Calculated properties

formula  case  functional  remark  E_HOMO (slab, before reaction, vs. vacuum) [eV]  lowest unoccupied level of the slab relative to the vacuum level before reaction [eV]
amorphous SiO2 surface bearing 4.1 OH per square nanometer  etch step (*O)3Si(OH) + H2O(g) → (*O)2Si(OH)2 + *OH (H2O breaking the Si-O back bond, with a neighbouring group of the surface as the proton's relay), at the Si atom initially coordinated to four O atoms at 1.60, 1.63, 1.64 and 1.64 Å, breaking the 1.60 Å bond, 1.45 nm² supercell  r2SCAN+rVV10  one patch of a glass that a learned potential made; one site of one small amorphous model; the surface is metastable, as it has a lower form  -8.14  -1.93